Relaxed structures from a DFT study of the reaction O-H* + In(acac)3 → O-In(acac)2* + Hacac (first ligand exchange) on hydroxylated rutile SnO2(110), with 4.7 terminal OH and 4.7 bridging OH per nm²

They can include metastable forms and reference structures, such as a clean host or a free molecule. Learned potentials proposed many of the starting structures, and made any amorphous part.

A slab (C15H45InO114Sn48), relaxed in r2SCAN+rVV10 with the first 90 atoms held:
223
Lattice="11.7086 0 0 4.0184 10.9974 0 0 0 35" pbc="T T F"
H 0.828 0.143 6.003
H 3.453 1.976 6.006
H 6.062 3.806 6
H 8.692 5.643 6.003
H 11.317 7.475 6.007
H 13.927 9.304 6.001
O 2.922 1.295 6.444
O 5.537 3.125 6.444
O 8.164 4.962 6.444
O 10.786 6.794 6.445
O 13.402 8.622 6.445
O 4.319 10.459 6.444
H 6.565 1.755 6.693
H 9.187 3.588 6.692
H 11.807 5.422 6.694
H 2.718 7.256 6.695
H 5.341 9.089 6.694
H 7.963 10.921 6.693
O 7.095 1.01 7.107
O 9.716 2.843 7.107
O 12.337 4.676 7.109
O 3.249 6.51 7.108
O 5.871 8.343 7.108
O 8.492 10.176 7.108
O 9.669 0.12 8.24
O 12.29 1.953 8.241
O 3.202 3.786 8.242
O 5.824 5.619 8.24
O 8.445 7.452 8.241
O 11.066 9.284 8.242
Sn 2.659 1.777 8.392
Sn 5.279 3.61 8.392
Sn 7.901 5.443 8.391
Sn 10.522 7.275 8.392
Sn 13.143 9.109 8.392
Sn 4.056 10.942 8.392
Sn 8.5 1.793 8.464
Sn 11.122 3.626 8.466
Sn 2.034 5.459 8.466
Sn 4.655 7.292 8.465
Sn 7.277 9.125 8.466
Sn 9.898 10.958 8.466
O 4.719 1.633 8.638
O 7.339 3.466 8.635
O 9.961 5.299 8.638
O 12.582 7.132 8.639
O 3.494 8.965 8.635
O 6.116 10.798 8.637
O 7.262 0.776 9.745
O 9.883 2.609 9.745
O 12.504 4.442 9.746
O 3.417 6.274 9.745
O 6.038 8.107 9.745
O 8.659 9.94 9.746
O 11.658 0.071 10.449
O 2.571 1.904 10.45
O 5.192 3.738 10.449
O 7.813 5.571 10.449
O 10.434 7.403 10.45
O 13.055 9.236 10.45
Sn 1.314 0.911 11.747
O 5.114 1.058 11.712
Sn 3.936 2.744 11.747
O 7.735 2.891 11.712
Sn 6.556 4.577 11.747
O 10.356 4.724 11.713
Sn 9.178 6.41 11.747
O 12.977 6.557 11.713
Sn 11.799 8.243 11.747
O 3.89 8.39 11.713
Sn 14.42 10.076 11.748
O 6.511 10.223 11.714
Sn 7.173 0.905 11.802
Sn 9.794 2.737 11.802
Sn 12.415 4.57 11.802
Sn 3.328 6.403 11.802
Sn 5.949 8.236 11.802
Sn 8.57 10.069 11.802
O 9.226 0.759 11.857
O 11.847 2.592 11.857
O 2.76 4.425 11.857
O 5.381 6.258 11.858
O 8.002 8.091 11.858
O 10.623 9.924 11.857
O 2.657 1.782 13.054
O 5.278 3.615 13.054
O 7.899 5.448 13.054
O 10.52 7.281 13.055
O 13.141 9.114 13.055
O 4.054 10.947 13.054
O 7.121 0.971 13.846
O 9.746 2.809 13.846
O 12.363 4.64 13.846
O 3.282 6.474 13.846
O 5.902 8.305 13.849
O 8.524 10.136 13.851
O 12.263 1.998 15.045
O 5.797 5.664 15.049
O 8.419 7.495 15.045
Sn 11.7 0.018 15.105
O 9.646 0.163 15.051
Sn 2.605 1.849 15.106
Sn 8.467 1.844 15.146
Sn 5.227 3.683 15.096
O 3.172 3.828 15.052
Sn 7.852 5.517 15.099
Sn 13.706 5.511 15.144
Sn 10.471 7.35 15.1
Sn 13.094 9.184 15.099
O 11.038 9.329 15.056
Sn 5.84 0.012 15.162
O 4.663 1.697 15.181
O 7.288 3.531 15.188
Sn 11.089 3.679 15.159
O 9.91 5.363 15.185
O 12.529 7.198 15.187
Sn 4.626 7.347 15.157
O 3.445 9.029 15.188
Sn 7.244 9.175 15.156
O 6.067 10.861 15.189
O 7.215 0.851 16.44
O 9.832 2.68 16.448
O 3.353 6.359 16.439
O 12.451 4.53 16.454
O 5.986 8.201 16.463
O 8.591 10.016 16.466
O 5.138 3.802 17.145
O 11.635 0.131 17.163
O 2.513 1.95 17.168
O 7.769 5.649 17.152
O 10.387 7.467 17.156
O 13.025 9.293 17.157
O 5.065 1.126 18.201
O 7.691 2.957 18.262
O 10.299 4.783 18.268
O 12.939 6.62 18.294
O 3.854 8.454 18.291
Sn 3.901 2.785 18.425
Sn 6.525 4.618 18.418
Sn 9.145 6.458 18.44
Sn 11.771 8.289 18.427
Sn 14.394 10.128 18.434
O 6.455 10.262 18.406
Sn 1.276 0.955 18.481
Sn 7.115 0.981 18.492
Sn 9.751 2.799 18.502
Sn 12.363 4.646 18.517
Sn 3.285 6.464 18.483
Sn 5.91 8.287 18.53
Sn 8.531 10.149 18.532
O 9.176 0.798 18.639
O 11.826 2.648 18.646
O 5.351 6.275 18.572
O 10.613 9.96 18.634
O 2.734 4.464 18.666
O 7.984 8.138 18.692
O 11.668 0.025 19.762
O 2.693 1.756 19.805
O 5.311 3.567 19.785
O 7.92 5.405 19.786
O 10.56 7.237 19.787
O 13.163 9.085 19.805
H 3.218 1.025 20.248
H 5.849 2.812 20.18
H 8.452 4.667 20.201
H 11.084 6.484 20.204
H 13.689 8.359 20.238
O 6.815 1.426 20.448
O 3.122 6.991 20.436
O 8.461 10.778 20.438
O 9.487 3.27 20.461
O 12.057 5.096 20.471
O 5.559 8.294 20.532
H 4.701 7.81 20.615
H 4.07 10.634 20.727
H 6.137 0.794 20.755
H 11.464 4.428 20.848
H 8.929 2.602 20.883
H 2.884 6.274 21.034
H 8.291 10.083 21.119
H 9.21 0.178 21.463
H 10.565 9.262 21.626
O 3.947 9.93 21.994
H 10.415 1.199 22.249
O 8.074 8.854 22.228
H 4.287 1.755 22.296
H 7.003 4.096 22.303
C 9.762 0.337 22.396
H 2.65 2.374 22.424
C 9.041 8.069 22.532
O 6.326 10.849 22.545
In 5.891 8.689 22.621
C 10.402 8.703 22.55
O 6.519 6.584 22.705
H 11.204 7.978 22.678
C 14.602 10.116 22.698
C 8.888 6.722 22.842
C 7.65 6.048 22.852
C 3.44 1.87 22.981
H 8.631 4.117 23.038
H 9.781 6.145 23.038
C 7.635 4.557 23.065
H 9.038 0.543 23.183
O 4.151 7.565 23.334
C 2.979 0.502 23.403
H 10.434 9.425 23.373
C 14.182 9.213 23.671
H 3.76 2.481 23.823
C 3.084 7.964 23.882
H 7.17 4.345 24.031
H 13.869 6.079 24.212
H 13.281 9.442 24.221
C 3.325 0.049 24.688
O 6.244 8.933 24.718
C 14.122 6.971 24.791
H 3.911 0.721 25.3
H 13.22 7.365 25.255
C 6.954 9.837 25.268
H 3.122 6.66 25.56
H 7.948 8.611 26.689
C 7.367 9.536 26.681
H 7.948 10.337 27.132
H 6.473 9.352 27.281

A slab (C15H45InO114Sn48), relaxed in r2SCAN+rVV10 with the first 90 atoms held:
223
Lattice="11.7086 0 0 4.0184 10.9974 0 0 0 35" pbc="T T F"
H 0.828 0.143 6.003
H 3.453 1.976 6.006
H 6.062 3.806 6
H 8.692 5.643 6.003
H 11.317 7.475 6.007
H 13.927 9.304 6.001
O 2.922 1.295 6.444
O 5.537 3.125 6.444
O 8.164 4.962 6.444
O 10.786 6.794 6.445
O 13.402 8.622 6.445
O 4.319 10.459 6.444
H 6.565 1.755 6.693
H 9.187 3.588 6.692
H 11.807 5.422 6.694
H 2.718 7.256 6.695
H 5.341 9.089 6.694
H 7.963 10.921 6.693
O 7.095 1.01 7.107
O 9.716 2.843 7.107
O 12.337 4.676 7.109
O 3.249 6.51 7.108
O 5.871 8.343 7.108
O 8.492 10.176 7.108
O 9.669 0.12 8.24
O 12.29 1.953 8.241
O 3.202 3.786 8.242
O 5.824 5.619 8.24
O 8.445 7.452 8.241
O 11.066 9.284 8.242
Sn 2.659 1.777 8.392
Sn 5.279 3.61 8.392
Sn 7.901 5.443 8.391
Sn 10.522 7.275 8.392
Sn 13.143 9.109 8.392
Sn 4.056 10.942 8.392
Sn 8.5 1.793 8.464
Sn 11.122 3.626 8.466
Sn 2.034 5.459 8.466
Sn 4.655 7.292 8.465
Sn 7.277 9.125 8.466
Sn 9.898 10.958 8.466
O 4.719 1.633 8.638
O 7.339 3.466 8.635
O 9.961 5.299 8.638
O 12.582 7.132 8.639
O 3.494 8.965 8.635
O 6.116 10.798 8.637
O 7.262 0.776 9.745
O 9.883 2.609 9.745
O 12.504 4.442 9.746
O 3.417 6.274 9.745
O 6.038 8.107 9.745
O 8.659 9.94 9.746
O 11.658 0.071 10.449
O 2.571 1.904 10.45
O 5.192 3.738 10.449
O 7.813 5.571 10.449
O 10.434 7.403 10.45
O 13.055 9.236 10.45
Sn 1.314 0.911 11.747
O 5.114 1.058 11.712
Sn 3.936 2.744 11.747
O 7.735 2.891 11.712
Sn 6.556 4.577 11.747
O 10.356 4.724 11.713
Sn 9.178 6.41 11.747
O 12.977 6.557 11.713
Sn 11.799 8.243 11.747
O 3.89 8.39 11.713
Sn 14.42 10.076 11.748
O 6.511 10.223 11.714
Sn 7.173 0.905 11.802
Sn 9.794 2.737 11.802
Sn 12.415 4.57 11.802
Sn 3.328 6.403 11.802
Sn 5.949 8.236 11.802
Sn 8.57 10.069 11.802
O 9.226 0.759 11.857
O 11.847 2.592 11.857
O 2.76 4.425 11.857
O 5.381 6.258 11.858
O 8.002 8.091 11.858
O 10.623 9.924 11.857
O 2.657 1.782 13.054
O 5.278 3.615 13.054
O 7.899 5.448 13.054
O 10.52 7.281 13.055
O 13.141 9.114 13.055
O 4.054 10.947 13.054
O 7.121 0.971 13.847
O 9.746 2.809 13.847
O 12.363 4.64 13.846
O 3.282 6.474 13.846
O 5.902 8.306 13.849
O 8.524 10.136 13.852
O 12.262 1.998 15.043
O 5.798 5.665 15.049
O 8.419 7.495 15.044
Sn 11.7 0.018 15.106
O 9.647 0.163 15.053
Sn 2.605 1.849 15.104
Sn 8.467 1.844 15.146
Sn 5.228 3.683 15.095
O 3.172 3.828 15.051
Sn 7.852 5.517 15.099
Sn 13.705 5.511 15.143
Sn 10.471 7.35 15.1
Sn 13.093 9.184 15.098
O 11.038 9.329 15.056
Sn 5.839 0.012 15.164
O 4.663 1.697 15.179
O 7.288 3.532 15.189
Sn 11.089 3.678 15.159
O 9.91 5.363 15.186
O 12.529 7.198 15.187
Sn 4.627 7.348 15.156
O 3.445 9.029 15.189
Sn 7.244 9.175 15.157
O 6.066 10.86 15.189
O 7.216 0.849 16.441
O 9.834 2.679 16.449
O 3.352 6.36 16.437
O 12.45 4.529 16.454
O 5.987 8.2 16.463
O 8.59 10.015 16.469
O 5.139 3.802 17.143
O 11.637 0.133 17.166
O 2.511 1.948 17.164
O 7.77 5.652 17.154
O 10.385 7.468 17.157
O 13.022 9.293 17.157
O 5.068 1.127 18.191
O 7.693 2.959 18.263
O 10.299 4.782 18.271
O 12.936 6.62 18.293
O 3.855 8.456 18.291
Sn 3.902 2.785 18.42
Sn 6.525 4.618 18.416
Sn 9.145 6.459 18.443
Sn 11.769 8.29 18.429
Sn 14.392 10.129 18.432
O 6.451 10.259 18.407
Sn 1.28 0.954 18.484
Sn 7.114 0.983 18.494
Sn 9.752 2.797 18.504
Sn 12.363 4.645 18.517
Sn 3.283 6.463 18.477
Sn 5.909 8.284 18.531
Sn 8.527 10.152 18.536
O 9.174 0.797 18.638
O 5.351 6.274 18.567
O 10.608 9.96 18.645
O 11.829 2.647 18.653
O 2.733 4.464 18.662
O 7.984 8.14 18.702
O 11.658 0.032 19.765
O 2.706 1.754 19.794
O 5.31 3.573 19.781
O 7.917 5.407 19.79
O 10.562 7.235 19.789
O 13.162 9.085 19.803
H 3.244 1.021 20.237
H 5.849 2.822 20.181
H 8.447 4.67 20.206
H 11.086 6.482 20.204
H 13.688 8.361 20.238
O 6.819 1.437 20.446
O 3.127 6.99 20.425
O 8.44 10.82 20.43
O 9.5 3.259 20.467
O 12.053 5.089 20.475
O 5.566 8.271 20.538
H 4.705 7.79 20.617
H 4.015 10.638 20.726
H 6.128 0.824 20.764
H 11.449 4.425 20.841
H 8.941 2.591 20.888
H 2.929 6.274 21.04
H 8.225 10.179 21.148
H 9.132 0.161 21.49
H 10.471 9.421 21.497
H 0.921 2.217 21.807
O 3.83 9.886 21.979
H 2.556 2.544 22.322
O 8.018 9.006 22.335
H 10.261 1.121 22.449
H 7.053 4.215 22.391
C 10.368 8.886 22.444
O 6.177 10.929 22.399
C 9.623 0.234 22.466
C 9.021 8.227 22.52
H 11.188 8.175 22.541
In 5.842 8.738 22.615
C 1.582 2.205 22.678
C 14.482 10.01 22.692
C 8.926 6.867 22.785
C 7.71 6.171 22.908
H 9.846 6.305 22.877
O 6.561 6.692 22.885
H 8.734 4.257 22.991
C 7.737 4.679 23.106
H 8.851 0.347 23.226
C 1.689 0.796 23.198
O 4.096 7.463 23.167
H 10.436 9.63 23.242
H 1.206 2.896 23.43
C 14.081 9.037 23.604
C 3.011 7.788 23.723
H 13.827 5.865 23.876
H 7.355 4.447 24.103
H 13.17 9.205 24.162
C 1.26 0.544 24.514
C 14.053 6.707 24.534
O 5.757 9.214 24.688
H 13.136 7.043 25.015
H 0.879 1.385 25.075
C 5.34 10.315 25.179
H 3.047 6.341 25.285
C 4.887 10.23 26.609
H 4.015 9.572 26.656
H 0.61 0.202 27.027
H 5.671 9.764 27.207

A slab (C15H45InO114Sn48), relaxed in r2SCAN+rVV10 with the first 90 atoms held:
223
Lattice="11.7086 0 0 4.0184 10.9974 0 0 0 35" pbc="T T F"
H 0.828 0.143 6.003
H 3.453 1.976 6.006
H 6.062 3.806 6
H 8.692 5.643 6.003
H 11.317 7.475 6.007
H 13.927 9.304 6.001
O 2.922 1.295 6.444
O 5.537 3.125 6.444
O 8.164 4.962 6.444
O 10.786 6.794 6.445
O 13.402 8.622 6.445
O 4.319 10.459 6.444
H 6.565 1.755 6.693
H 9.187 3.588 6.692
H 11.807 5.422 6.694
H 2.718 7.256 6.695
H 5.341 9.089 6.694
H 7.963 10.921 6.693
O 7.095 1.01 7.107
O 9.716 2.843 7.107
O 12.337 4.676 7.109
O 3.249 6.51 7.108
O 5.871 8.343 7.108
O 8.492 10.176 7.108
O 9.669 0.12 8.24
O 12.29 1.953 8.241
O 3.202 3.786 8.242
O 5.824 5.619 8.24
O 8.445 7.452 8.241
O 11.066 9.284 8.242
Sn 2.659 1.777 8.392
Sn 5.279 3.61 8.392
Sn 7.901 5.443 8.391
Sn 10.522 7.275 8.392
Sn 13.143 9.109 8.392
Sn 4.056 10.942 8.392
Sn 8.5 1.793 8.464
Sn 11.122 3.626 8.466
Sn 2.034 5.459 8.466
Sn 4.655 7.292 8.465
Sn 7.277 9.125 8.466
Sn 9.898 10.958 8.466
O 4.719 1.633 8.638
O 7.339 3.466 8.635
O 9.961 5.299 8.638
O 12.582 7.132 8.639
O 3.494 8.965 8.635
O 6.116 10.798 8.637
O 7.262 0.776 9.745
O 9.883 2.609 9.745
O 12.504 4.442 9.746
O 3.417 6.274 9.745
O 6.038 8.107 9.745
O 8.659 9.94 9.746
O 11.658 0.071 10.449
O 2.571 1.904 10.45
O 5.192 3.738 10.449
O 7.813 5.571 10.449
O 10.434 7.403 10.45
O 13.055 9.236 10.45
Sn 1.314 0.911 11.747
O 5.114 1.058 11.712
Sn 3.936 2.744 11.747
O 7.735 2.891 11.712
Sn 6.556 4.577 11.747
O 10.356 4.724 11.713
Sn 9.178 6.41 11.747
O 12.977 6.557 11.713
Sn 11.799 8.243 11.747
O 3.89 8.39 11.713
Sn 14.42 10.076 11.748
O 6.511 10.223 11.714
Sn 7.173 0.905 11.802
Sn 9.794 2.737 11.802
Sn 12.415 4.57 11.802
Sn 3.328 6.403 11.802
Sn 5.949 8.236 11.802
Sn 8.57 10.069 11.802
O 9.226 0.759 11.857
O 11.847 2.592 11.857
O 2.76 4.425 11.857
O 5.381 6.258 11.858
O 8.002 8.091 11.858
O 10.623 9.924 11.857
O 2.657 1.782 13.054
O 5.278 3.615 13.054
O 7.899 5.448 13.054
O 10.52 7.281 13.055
O 13.141 9.114 13.055
O 4.054 10.947 13.054
O 7.123 0.971 13.849
O 9.744 2.806 13.848
O 12.368 4.641 13.845
O 3.282 6.473 13.849
O 5.899 8.304 13.85
O 8.525 10.136 13.851
O 12.263 1.996 15.046
O 5.796 5.663 15.047
O 8.414 7.494 15.046
Sn 11.699 0.017 15.101
O 9.645 0.163 15.051
Sn 2.606 1.852 15.103
Sn 5.231 3.682 15.1
O 3.177 3.831 15.058
Sn 7.849 5.515 15.099
Sn 10.47 7.351 15.094
Sn 13.095 9.183 15.095
O 11.04 9.331 15.056
Sn 5.842 0.014 15.165
O 4.663 1.697 15.182
Sn 8.466 1.842 15.156
O 7.289 3.53 15.189
Sn 11.086 3.678 15.153
O 9.907 5.364 15.184
Sn 13.712 5.517 15.155
O 12.529 7.199 15.182
Sn 4.624 7.343 15.159
O 3.446 9.027 15.188
Sn 7.242 9.175 15.152
O 6.067 10.861 15.187
O 12.457 4.521 16.437
O 7.202 0.864 16.455
O 9.828 2.685 16.454
O 3.363 6.372 16.464
O 5.978 8.196 16.466
O 8.589 10.012 16.461
O 10.378 7.475 17.143
O 13.032 9.293 17.15
O 11.635 0.116 17.153
O 2.522 1.949 17.164
O 5.154 3.797 17.156
O 7.752 5.642 17.156
O 5.049 1.113 18.219
O 10.322 4.795 18.233
O 12.944 6.629 18.238
O 7.7 2.957 18.318
Sn 3.904 2.784 18.429
Sn 6.525 4.612 18.447
Sn 9.149 6.446 18.42
Sn 11.768 8.286 18.409
O 3.868 8.466 18.395
Sn 14.378 10.14 18.431
O 6.452 10.262 18.383
Sn 1.277 0.957 18.457
Sn 7.109 0.982 18.519
Sn 9.758 2.798 18.518
Sn 12.368 4.648 18.486
Sn 3.279 6.467 18.53
Sn 5.92 8.277 18.526
Sn 8.527 10.135 18.521
O 9.166 0.801 18.629
O 11.839 2.654 18.62
O 2.733 4.454 18.638
O 5.346 6.276 18.644
O 10.606 9.952 18.623
O 7.983 8.123 18.678
O 11.641 0.08 19.736
O 2.687 1.744 19.813
O 5.304 3.557 19.797
O 7.941 5.404 19.786
O 10.558 7.226 19.77
O 13.146 9.077 19.793
H 5.831 2.796 20.202
H 8.479 4.658 20.191
H 11.079 6.465 20.175
H 13.655 8.327 20.218
H 3.198 1.011 20.251
O 12.034 5.079 20.446
O 6.732 1.374 20.464
O 9.521 3.293 20.459
O 2.781 6.785 20.47
O 8.435 10.682 20.461
O 5.734 8.369 20.564
H 6.032 0.741 20.716
H 3.94 10.668 20.694
H 10.355 3.675 20.775
H 12.865 5.439 20.801
H 4.871 8.771 20.787
H 3.515 6.851 21.103
H 8.362 9.928 21.076
H 10.834 9.075 21.728
O 3.763 9.739 21.757
H 13.002 10.951 21.779
O 8.422 8.417 22.125
H 7.846 3.517 22.408
H 10.253 0.926 22.486
C 9.407 7.686 22.496
C 9.662 0.02 22.636
H 4.154 1.245 22.627
O 6.955 5.996 22.622
H 11.574 7.692 22.579
In 6.348 8.031 22.587
C 10.733 8.384 22.566
C 14.577 9.815 22.648
H 2.471 1.697 22.84
O 6.336 10.18 22.818
C 8.125 5.574 22.886
C 9.304 6.342 22.86
O 4.362 7.29 22.878
H 10.224 5.837 23.126
C 8.204 4.119 23.247
C 3.324 1.238 23.341
H 9.067 0.109 23.543
H 9.215 3.802 23.492
H 10.756 8.979 23.486
C 14.389 8.802 23.61
C 3.407 7.616 23.672
C 7.03 10.807 23.679
H 7.538 3.933 24.092
H 3.614 1.822 24.213
H 2.846 5.639 24.191
H 13.599 8.943 24.335
C 3.058 6.581 24.701
O 6.657 8.051 24.718
C 7.52 10.266 24.879
H 3.934 6.408 25.331
H 13.918 6.865 25.319
C 7.296 8.965 25.34
H 8.088 10.926 25.52
H 8.503 7.713 26.558
C 7.825 8.56 26.687
H 8.342 9.368 27.198
H 6.995 8.21 27.304

A slab (C15H45InO114Sn48), relaxed in r2SCAN+rVV10 with the first 90 atoms held:
223
Lattice="11.7086 0 0 4.0184 10.9974 0 0 0 35" pbc="T T F"
H 0.828 0.143 6.003
H 3.453 1.976 6.006
H 6.062 3.806 6
H 8.692 5.643 6.003
H 11.317 7.475 6.007
H 13.927 9.304 6.001
O 2.922 1.295 6.444
O 5.537 3.125 6.444
O 8.164 4.962 6.444
O 10.786 6.794 6.445
O 13.402 8.622 6.445
O 4.319 10.459 6.444
H 6.565 1.755 6.693
H 9.187 3.588 6.692
H 11.807 5.422 6.694
H 2.718 7.256 6.695
H 5.341 9.089 6.694
H 7.963 10.921 6.693
O 7.095 1.01 7.107
O 9.716 2.843 7.107
O 12.337 4.676 7.109
O 3.249 6.51 7.108
O 5.871 8.343 7.108
O 8.492 10.176 7.108
O 9.669 0.12 8.24
O 12.29 1.953 8.241
O 3.202 3.786 8.242
O 5.824 5.618 8.24
O 8.445 7.452 8.241
O 11.066 9.284 8.242
Sn 2.659 1.777 8.392
Sn 5.279 3.61 8.392
Sn 7.901 5.443 8.391
Sn 10.522 7.275 8.392
Sn 13.143 9.109 8.392
Sn 4.056 10.942 8.392
Sn 8.5 1.793 8.464
Sn 11.122 3.626 8.466
Sn 2.034 5.459 8.466
Sn 4.655 7.292 8.465
Sn 7.277 9.125 8.466
Sn 9.898 10.958 8.466
O 4.719 1.633 8.638
O 7.339 3.466 8.635
O 9.961 5.299 8.638
O 12.582 7.132 8.638
O 3.494 8.965 8.635
O 6.116 10.798 8.637
O 7.262 0.776 9.745
O 9.883 2.609 9.745
O 12.504 4.442 9.746
O 3.417 6.274 9.746
O 6.038 8.107 9.745
O 8.659 9.94 9.746
O 11.658 0.071 10.449
O 2.571 1.904 10.45
O 5.192 3.738 10.449
O 7.813 5.57 10.449
O 10.434 7.403 10.45
O 13.056 9.236 10.45
Sn 1.314 0.911 11.747
O 5.114 1.058 11.712
Sn 3.936 2.744 11.747
O 7.735 2.891 11.712
Sn 6.556 4.577 11.747
O 10.356 4.724 11.713
Sn 9.178 6.41 11.747
O 12.977 6.557 11.713
Sn 11.799 8.243 11.747
O 3.89 8.39 11.713
Sn 14.42 10.076 11.748
O 6.511 10.223 11.714
Sn 7.173 0.904 11.802
Sn 9.794 2.737 11.802
Sn 12.415 4.57 11.802
Sn 3.328 6.403 11.802
Sn 5.949 8.236 11.802
Sn 8.57 10.069 11.802
O 9.226 0.759 11.857
O 11.847 2.592 11.857
O 2.76 4.425 11.858
O 5.381 6.258 11.858
O 8.002 8.091 11.858
O 10.623 9.924 11.857
O 2.657 1.782 13.054
O 5.278 3.615 13.054
O 7.899 5.448 13.054
O 10.52 7.28 13.054
O 13.141 9.114 13.054
O 4.054 10.947 13.054
O 7.121 0.974 13.848
O 9.743 2.811 13.847
O 12.362 4.644 13.847
O 3.278 6.478 13.847
O 5.901 8.309 13.851
O 8.52 10.14 13.851
O 9.644 0.165 15.045
O 12.264 1.999 15.04
O 3.173 3.83 15.04
O 5.796 5.665 15.043
O 8.419 7.497 15.043
O 11.038 9.328 15.044
Sn 11.696 0.021 15.1
Sn 2.607 1.852 15.102
Sn 5.226 3.686 15.098
Sn 7.849 5.52 15.096
Sn 13.708 5.512 15.148
Sn 10.471 7.352 15.099
Sn 13.091 9.186 15.098
Sn 5.841 0.011 15.161
O 4.665 1.699 15.189
Sn 8.465 1.846 15.152
O 7.286 3.533 15.189
Sn 11.087 3.679 15.152
O 9.909 5.365 15.193
O 12.529 7.198 15.193
Sn 4.622 7.347 15.156
O 3.442 9.032 15.191
Sn 7.244 9.178 15.161
O 6.064 10.864 15.193
O 7.218 0.843 16.447
O 9.838 2.679 16.448
O 3.363 6.345 16.447
O 12.453 4.518 16.451
O 5.988 8.184 16.459
O 8.607 10.011 16.466
O 5.128 3.82 17.15
O 11.615 0.152 17.158
O 2.512 1.981 17.161
O 7.757 5.658 17.15
O 10.38 7.482 17.158
O 13.001 9.311 17.153
O 5.068 1.128 18.228
O 7.688 2.962 18.219
O 3.828 8.449 18.241
O 10.303 4.789 18.264
O 12.924 6.621 18.279
O 6.46 10.283 18.289
Sn 3.905 2.79 18.437
Sn 6.522 4.626 18.422
Sn 9.139 6.462 18.429
Sn 11.764 8.299 18.434
Sn 14.389 10.128 18.424
Sn 1.284 0.961 18.453
Sn 7.116 0.986 18.5
Sn 9.739 2.81 18.503
Sn 12.362 4.642 18.504
Sn 3.278 6.474 18.497
Sn 5.894 8.311 18.518
Sn 8.52 10.149 18.535
O 9.199 0.8 18.66
O 11.815 2.636 18.676
O 2.73 4.468 18.674
O 5.352 6.298 18.654
O 7.973 8.137 18.697
O 10.604 9.972 18.672
O 2.689 1.749 19.799
O 5.314 3.581 19.782
O 7.929 5.402 19.785
O 10.552 7.238 19.796
O 13.174 9.077 19.792
O 4.076 10.902 19.799
H 3.239 1.014 20.235
H 5.848 2.834 20.205
H 8.466 4.648 20.185
H 11.085 6.487 20.197
H 13.705 8.331 20.199
H 4.602 10.143 20.205
O 6.927 1.572 20.421
O 8.31 10.761 20.429
O 9.446 3.287 20.454
O 12.086 5.109 20.462
O 3.035 6.964 20.456
O 5.517 8.733 20.461
H 8.822 2.646 20.832
H 4.877 8.081 20.789
H 11.526 4.434 20.874
H 2.518 6.28 20.903
H 6.547 0.901 21.011
H 8.175 10.123 21.154
H 8.961 0.259 21.412
H 2.662 3.733 21.369
H 8.831 7.394 21.523
H 7.148 7.742 21.866
H 4.189 4.331 22
C 3.201 3.976 22.29
C 8.086 7.422 22.324
C 9.191 0.291 22.478
H 10.087 0.884 22.646
O 4.215 1.896 22.744
H 7.991 6.422 22.741
H 2.65 4.755 22.814
H 13.399 10.255 22.783
O 6.887 0.245 22.939
O 8.431 9.652 22.951
C 3.325 2.733 23.119
C 8.002 0.799 23.237
C 8.54 8.432 23.326
In 5.05 0.397 24.034
C 8.183 1.808 24.189
C 2.447 2.57 24.201
H 9.185 2.202 24.286
H 1.72 3.356 24.352
C 9.071 7.994 24.544
H 9.065 6.926 24.708
C 7.203 2.367 25.024
O 3.215 0.51 25.112
C 2.402 1.491 25.087
O 5.987 2.009 25.102
O 9.773 10.044 25.539
H 7.008 4.389 25.641
C 9.645 8.78 25.552
C 7.586 3.507 25.928
H 8.647 3.741 25.882
H 0.721 0.532 25.959
C 1.315 1.434 26.123
H 12.372 2.305 26.095
H 10.124 7.02 26.728
C 10.18 8.105 26.784
H 11.215 8.415 26.94
H 7.303 3.262 26.953
H 1.767 1.342 27.112
H 9.61 8.453 27.648
